[HSE06] o-HfO2 [Pca21, orthorhombic], scandium replacing hafnium (ScHf), charge +1, spin 1, about C1 symmetry, nucleus: O with 3 Hf at 2.02 to 2.22 Å, 2.57 Å from the atom with the most spin (remark: a lower, rearranged state exists; the electron may be partly the host's own): ¹⁷O principal hyperfine coupling constant (smallest in magnitude) = 0.19 MHz, ¹⁷O principal hyperfine coupling constant (middle by magnitude) = 0.33 MHz, oxygen-17 hyperfine interaction tensor eigenvalue farthest from zero = -22.0 MHz, core contribution to the ¹⁷O Fermi contact term = 6.23 MHz
[HSE06] alpha-Al2O3, yttrium-vacancy pair (YAl–VO), charge -1, spin 1/2, about C1 symmetry, nucleus: O with 3 Al at 1.80 to 1.92 Å and 1 Y at 2.27 Å, 2.27 Å from the atom with the most spin: ¹⁷O principal hyperfine coupling constant (smallest in magnitude) = -16.5 MHz, ¹⁷O principal hyperfine coupling constant (middle by magnitude) = -17.0 MHz, oxygen-17 hyperfine interaction tensor eigenvalue farthest from zero = -31.2 MHz, core contribution to the ¹⁷O Fermi contact term = 2.65 MHz
[HSE06] monoclinic ZrO2 [P21/c, monoclinic], chromium replacing zirconium (CrZr), charge +1, spin 1/2, about C1 symmetry, nucleus: O with 1 Cr at 1.84 Å and 2 Zr at 2.11 to 2.13 Å, 1.84 Å from the atom with the most spin: ¹⁷O principal hyperfine coupling constant (smallest in magnitude) = 4.52 MHz, ¹⁷O principal hyperfine coupling constant (middle by magnitude) = -7.98 MHz, oxygen-17 hyperfine interaction tensor eigenvalue farthest from zero = 15.7 MHz, core contribution to the ¹⁷O Fermi contact term = -3.30 MHz
[HSE06] rutile GeO2 [P42/mnm], Rh on Ge's site, charge +1, spin 1, about D2h symmetry, nucleus: O with 3 Ge at 1.88 to 1.90 Å, 3.92 Å from the atom with the most spin, mean of 8 alike: ¹⁷O principal hyperfine coupling constant (smallest in magnitude) = 0.10 MHz, ¹⁷O principal hyperfine coupling constant (middle by magnitude) = 0.17 MHz, oxygen-17 hyperfine interaction tensor eigenvalue farthest from zero = -1.85 MHz, core contribution to the ¹⁷O Fermi contact term = 0.42 MHz
[HSE06] ordered Hf0.5Zr0.5O2 [Pc, monoclinic], aluminum-tungsten pair (AlZr–WHf), polar orthorhombic phase, Hf and Zr in alternate (001) planes, charge 0, spin 1/2, about C1 symmetry, nucleus: O with 1 W at 1.91 Å, 1 Hf at 2.23 Å and 1 Zr at 2.23 Å, 1.91 Å from the atom with the most spin: ¹⁷O principal hyperfine coupling constant (smallest in magnitude) = 5.05 MHz, ¹⁷O principal hyperfine coupling constant (middle by magnitude) = 9.39 MHz, oxygen-17 hyperfine interaction tensor eigenvalue farthest from zero = -10.4 MHz, core contribution to the ¹⁷O Fermi contact term = 1.55 MHz
[HSE06] quartz (SiO2) [P3221, trigonal], boron-sulfur pair (BSi–SO), charge +2, spin 1/2, about C1 symmetry, nucleus: O with 2 Si at 1.60 to 1.65 Å, 2.97 Å from the atom with the most spin: ¹⁷O principal hyperfine coupling constant (smallest in magnitude) = -7.31 MHz, ¹⁷O principal hyperfine coupling constant (middle by magnitude) = -7.46 MHz, oxygen-17 hyperfine interaction tensor eigenvalue farthest from zero = -13.4 MHz, core contribution to the ¹⁷O Fermi contact term = 1.17 MHz